Computed values

r²SCAN gives LaMg5Ge2 (Immm) a formation energy from the elements of -0.36 eV per atom. GW (G0W0 from r2SCAN) predicts that Sr6GaN5 (P63/mcm) has a computed band-gap energy of 1.28 eV. r2SCAN+rVV10 gives Sr3Ce2HfP6 (C2/m) an energy separation between the two highest valence bands of 0.00 eV. r²SCAN gives Ba2Ag5Ga4 (C2/m) an absorption cross section per unit volume of a small sphere in water from 400 to 700 nm of 20 μm²/μm³ and an absorption cross section per unit volume of a small sphere in water from 700 to 1350 nm of 6.2 μm²/μm³. r2SCAN+rVV10 gives K2Pu2Br7 (Cmmm) a saturation magnetic polarisation J_s of 0.33 T and a spin polarization at the Fermi level of 100 %. r2SCAN+rVV10 gives CaHgUBr6 (P-31c) a formation energy from the elements of -1.57 eV per atom. r2SCAN+rVV10 predicts that BaAu2AsSe4 (I222) has a nearest-neighbour Au–Se distance of 2.45 Å, a nearest-neighbour As–Se distance of 2.49 Å and a nearest-neighbour Ba–Se distance of 3.38 Å. r2SCAN+rVV10 predicts that BaBi5 (Cmmm) has a L* of 86, a redness (a*) of 0.00, a yellowness (b*) of -1 and a CIELAB chroma C* of 1. r²SCAN gives PdSiF6 (R-3) an energy above the convex hull of 0.0 meV per atom, a crystal binding energy relative to isolated atoms of 4.41 eV per atom and a density of 4.43 g/cm³. r2SCAN+rVV10 gives RbBiPo2 (R-3m) a volume per atom of 40.9 Å³/atom. r2SCAN+rVV10 gives Ca4Sb3 (I-43d) an interband imaginary permittivity ε″ at 0.5 eV of 45, an interband imaginary permittivity ε″ at 0.75 eV of 14, an interband imaginary permittivity ε″ at 1 eV of 5.2, an interband imaginary permittivity ε″ at 1.25 eV of 4.6, an interband imaginary permittivity ε″ at 1.5 eV of 1.6 and an interband imaginary permittivity ε″ at 2 eV of 0.38. r2SCAN+rVV10 predicts that Cs2CaYbP2 (P-4m2) has a band center ε_3p − E_F of occupied P states of -2.44 eV. r²SCAN predicts that La3Y12Sc (P4/mmm) has a volume per atom of 33.9 Å³/atom. r²SCAN predicts that YMg3Ag4 (P4/mmm) has a reflectivity for light of wavelength 450 nm of 64 %, a reflectivity for light of wavelength 550 nm of 73 %, a reflectivity for light of wavelength 633 nm of 74 % and a reflectivity for light of wavelength 650 nm of 73 %. r2SCAN+rVV10 predicts that Ba7Sb3O2 (I4/mmm) has a barium 5d density of states at the Fermi energy per eV per barium atom of 0.61, an antimony 5s density of states at the Fermi energy per eV per antimony atom of 0.007, an antimony 5p density of states at the Fermi energy per eV per antimony atom of 0.076 and an oxygen 2p density of states at the Fermi energy per eV per oxygen atom of 0.008. r²SCAN predicts that Am6ReO12 (R-3) has a magnetic moment of 1.95 μB per atom.